DFT results

| formula | symmetry | case | method | remark | result |
|---|---|---|---|---|---|
| Zr6ON5 | C2/m | - | r2SCAN meta-GGA | - | bulk modulus B_0 248 GPa |
| Cr₁₆Nb₇La | #215 | - | r2SCAN meta-GGA | - | density ρ 7.50 g/cm^3; ΔE vs. competing phases 288 meV atom⁻¹; cohesive energy E_c 4.08 eV per atom; density of states at the Fermi level 0.91 per eV per atom |
| metallic silver | #166 | - | r2SCAN+rVV10 | - | formation energy 0.0 eV per atom |
| VW4 | I4/mmm | - | r2SCAN meta-GGA | - | mean atomic volume 15 Å^3/atom |
| MgLaNaTeO₆ | #7 | (112)-oriented surface | r2SCAN meta-GGA | - | surface energy per unit area 1.4 J/m² |
| Zn₇HgMg₂₄O₃₂ | #111 | - | HSEsol | - | magnetic moment 0.0 μ_B/atom |
| AlLaF₆ | #148 | - | r2SCAN meta-GGA | - | bulk modulus B_0 90 GPa |
| Zr₂Cu₃NaO₆ | #12 | - | r2SCAN meta-GGA | - | rigidity modulus 37 GPa; elastic modulus 99 GPa |
| TiNiB3 | Cmcm | - | r2SCAN meta-GGA | - | rigidity modulus 186 GPa; elastic modulus 450 GPa |
| NiCu₂Si | #129 | (102)-oriented surface, no spin | r2SCAN meta-GGA | - | surface energy per unit area 1.6 J/m² |
| Al₄OsRu₅Hf₂ | #164 | - | r2SCAN meta-GGA | the magnetic order is undecided | magnetic moment 0.0 μ_B/atom |
| ordered Pb₁₃Te₀.₅Se₁₃.₅ | #139 | - | r2SCAN meta-GGA | - | magnetic moment 0.0 μ_B/atom |